Sc3MgRu2 (P4/mmm, no. 123) by r²SCAN => r2SCAN λ⟨ω²⟩ with spin-orbit correction where applied 120 meV², logarithmic average phonon frequency ω_log in r2SCAN, including any spin-orbit correction 18.5 meV
AlSiSe3 (P-31m, no. 162) by r2SCAN+D4 => largest principal value of the lattice thermal conductivity tensor at 300 K from r²SCAN with van der Waals interactions 10.9 W m⁻¹ K⁻¹
InGe2SbTe5 (P3m1) by r2SCAN+rVV10 => bulk elastic modulus 33 GPa
MnSn2 (I4/mcm, no. 140) by r²SCAN => formation energy from the elements 0.0 eV atom⁻¹; vs experiment: formation enthalpy -27.4 kJ/mol (tetragonal, 298 K)